Simulation summary

Within LC-ωPBE, a Si dangling bond (backed by three Si, a centre of the Pb family) near the interface of SiO2-covered Si(110) capped with HfO2 (0.6 Å into the Si from interface 4, the lower (110) face of Si against SiO2, total charge 0, reaction: Si• + H2 → Si-H + H) (remark: one path at one site in one model; the same calculation in HSE06 missed its lab check) is found to have a reaction energy from isolated reactants to isolated products of 0.97 eV.